Computed values

crystal, space group, case, theory, lattice constant a [Å], unit-cell parameter c [Å], average distance from the impurity site to the 5 nearest atoms [Å], relative change in volume per atom [%]
SrPt3Ga4, P4/mmm, "Ni substituting for Pt (5-fold site), 16.7% Ni", r2SCAN, 4.279, 8.153, 2.452, -2.305